cubic Sc-Ag-Zn compound ScAgZn2 (1 1 0) surface (space group F-43m, no. 216), film thickness 11.3 Å by DFT-HSE06 (remark: doubtful) → DOS within ~0.2 eV of EF 0.385 states/eV per atom